Calculations on a neutral Cl-site vacancy in rhombohedral aluminum chloride (AlCl3) (R-3, rhombohedral) (32-atom cell) with LDA yield a cell spin magnetic moment of 0.999 μ_B and a maximum site-projected spin moment of 0.087 μ_B. Calculations on a neutral Cu-on-Sn antisite in orthorhombic CuSnAsS4 (Imma, orthorhombic) (28-atom cell) with GGA-PBEsol (remark: doubtful) yield a cell spin magnetic moment of 0.333 μ_B and a maximum site-projected spin moment of 0.079 μ_B. With r²SCAN, we obtain for Mn substituting for Si in Si2CN4 (Aea2) (12.5% Mn) (remark: doubtful: the cell isn't fully relaxed) a cell spin magnetic moment of 3 μ_B and a maximum site-projected spin moment of 2.740 μ_B. With r²SCAN, we obtain for Ca-site Sr (8-fold site) in rhombohedral Ca4IrO6 (R-3c, rhombohedral) (1 in 16) a cell spin magnetic moment of 4 μ_B and a maximum site-projected spin moment of 0.528 μ_B. With HLE16, we obtain for a neutral Ga-site vacancy (site 3 of 3) in rhombohedral Ga3Al5P8 (R3m, rhombohedral) (48-atom cell) (remark: doubtful) a cell spin magnetic moment of 2.994 μ_B. Calculations on Zn-site Ag in sphalerite (zinc sulfide) (1 in 27) with r2SCAN+D3(BJ)-ATM (remark: doubtful) yield a cell spin magnetic moment of 0.250 μ_B and a maximum site-projected spin moment of 0.045 μ_B. With r²SCAN, we obtain for vanadium-site Cr in orthorhombic Rb2VAs2 (Ibam, orthorhombic) (1 in 6) a cell spin magnetic moment of 7 μ_B and a maximum site-projected spin moment of 2.772 μ_B. With r²SCAN, we obtain for Te-site P (site 2 of 2) in hexagonal WMo2Se2Te4 (P-6m2, hexagonal) (1 in 16) (remark: doubtful: the moment doesn't fit the electron count, so bands are partly filled on this k-mesh) a cell spin magnetic moment of 0.625 μ_B and a maximum site-projected spin moment of 0.111 μ_B. With LDA, we obtain for Se-site P (site 1 of 3) in orthorhombic CdHg3Se4 (Pmn21, orthorhombic) (1 in 16) (remark: doubtful) a cell spin magnetic moment of 0.022 μ_B and a maximum site-projected spin moment of 0.002 μ_B. With GGA-PBEsol, we obtain for N-site Ge in rhombohedral Lu2C3N6 (R32, rhombohedral) (1 in 18) a cell spin magnetic moment of 1 μ_B and a maximum site-projected spin moment of 0.088 μ_B. Calculations on V substituting for Ti (3-fold site) in Ti2CoAl (Cm) (1 in 18) with r²SCAN (remark: doubtful) yield a cell spin magnetic moment of 7.587 μ_B and a maximum site-projected spin moment of 1.089 μ_B. With GGA-PBEsol, we obtain for Te-site I (5-fold site) in triclinic Ba2SnTe3 (P-1, triclinic) (1 in 18) (remark: doubtful) a cell spin magnetic moment of 0.255 μ_B and a maximum site-projected spin moment of 0.058 μ_B. With SOGGA, we obtain for Sb-site Si (next to 4 Ga) in tetragonal InGaPSb (P-4m2, tetragonal) (1 in 8) (remark: doubtful) a cell spin magnetic moment of 0.183 μ_B and a maximum site-projected spin moment of 0.017 μ_B. With BEEF-vdW, we obtain for Cr substituting for In (site 1 of 2) in ε-InSe (P-6m2) (25% Cr) (remark: doubtful: the moment doesn't fit the electron count, so bands are partly filled on this k-mesh) a cell spin magnetic moment of 3.444 μ_B and a maximum site-projected spin moment of 3.367 μ_B. Calculations on O-site C (2-fold site) in trigonal Ba5V5O14 (P-3m1, trigonal) (1 in 14) with r²SCAN yield a cell spin magnetic moment of 5 μ_B and a maximum site-projected spin moment of 1.700 μ_B. With TM, we obtain for Fe-site Sn (site 2 of 2) in angelellite (Fe4As2O11) (1 in 8) (remark: not the ground state; doubtful: the moment doesn't fit the electron count, so bands are partly filled on this k-mesh) a cell spin magnetic moment of 30.53 μ_B and a maximum site-projected spin moment of 3.980 μ_B. Calculations on Ga-site Pb (site 2 of 2) in trigonal GaAlB2N4 (P3m1, trigonal) (25% Pb) with LDA (remark: doubtful) yield a cell spin magnetic moment of 0.411 μ_B and a maximum site-projected spin moment of 0.056 μ_B. With mTASK, we obtain for a neutral Cl-site vacancy in tetragonal antiperovskite Li2HOCl (40-atom cell) a cell spin magnetic moment of 1 μ_B and a maximum site-projected spin moment of 0.006 μ_B. With OFR2, we obtain for a neutral Zr-site vacancy (8-fold site) in tetragonal Zr3SiO8 (I-42m, tetragonal) (24-atom cell) a cell spin magnetic moment of 4 μ_B and a maximum site-projected spin moment of 0.456 μ_B. With GGA-PBEsol, we obtain for Ir-site Pt in orthorhombic IrCo5Al2 (Amm2, orthorhombic) (1 in 4) (remark: doubtful) a cell spin magnetic moment of 27.39 μ_B. With GGA-PBEsol, we obtain for La-site Nd in rhombohedral perovskite lanthanum gallate (1 in 6) a cell spin magnetic moment of 3 μ_B and a maximum site-projected spin moment of 2.894 μ_B. With r²SCAN, we obtain for a neutral native Mg interstitial in orthorhombic MgNi2O5 (C2221, orthorhombic) (32-atom cell) (remark: doubtful: the moment doesn't fit the electron count, so bands are partly filled on this k-mesh) a cell spin magnetic moment of 0.667 μ_B and a maximum site-projected spin moment of 1.103 μ_B. Calculations on Si-site Co in orthorhombic Cu2SiS3 (Cmc21, orthorhombic) (25% Co) with PBEsol+U (remark: doubtful: the moment doesn't fit the electron count, so bands are partly filled on this k-mesh) yield a cell spin magnetic moment of 3.107 μ_B and a maximum site-projected spin moment of 2.423 μ_B. Calculations on a neutral N vacancy (site 3 of 8) in InAl7N8 (Pm) (32-atom cell) with r²SCAN (remark: doubtful: the moment doesn't fit the electron count, so bands are partly filled on this k-mesh) yield a cell spin magnetic moment of 0.750 μ_B and a maximum site-projected spin moment of 0.032 μ_B. With HSE06, we obtain for Si-site As in orthorhombic antiperovskite Sr3SiO (1 in 8) (remark: doubtful) a cell spin magnetic moment of 1 μ_B. With r²SCAN, we obtain for Tl-site Cd in orthorhombic TlCuHfSe3 (Cmcm, orthorhombic) (25% Cd) a cell spin magnetic moment of 1 μ_B and a maximum site-projected spin moment of 0.315 μ_B. Calculations on a neutral P-site vacancy (site 6 of 7) in monoclinic Ga4B3P7 (Cm, monoclinic) (42-atom cell) with PBEsol+D3 yield a cell spin magnetic moment of 0.985 μ_B and a maximum site-projected spin moment of 0.106 μ_B. Calculations on neutral C at an interstitial site in cubic Sr3LaFe4O12 (Im-3m, cubic) (40-atom cell) with r2SCAN+rVV10 (remark: doubtful) yield a cell spin magnetic moment of 34.18 μ_B. Calculations on Rh substituting for Fe in FeAl2 (Fddd) (1 in 16) with GGA-PBEsol (remark: doubtful: the moment doesn't fit the electron count, so bands are partly filled on this k-mesh) yield a cell spin magnetic moment of 0.853 μ_B and a maximum site-projected spin moment of 0.160 μ_B. With r2SCAN+rVV10, we obtain for a neutral Bi-site vacancy in a sheet of Bi2Sb2S3Te3 (20-atom cell) (remark: doubtful) a cell spin magnetic moment of 0.334 μ_B and a maximum site-projected spin moment of 0.038 μ_B. Calculations on Sc-site Dy in cubic Sc2Ni2O7 (Fd-3m, cubic) (1 in 8) with GGA-PBEsol (remark: doubtful) yield a cell spin magnetic moment of 5.224 μ_B and a maximum site-projected spin moment of 4.978 μ_B. Calculations on O-site C in akimotoite (magnesium metasilicate) (R-3, rhombohedral) (1 in 42) with AM05 yield a cell spin magnetic moment of 1.999 μ_B and a maximum site-projected spin moment of 0.753 μ_B.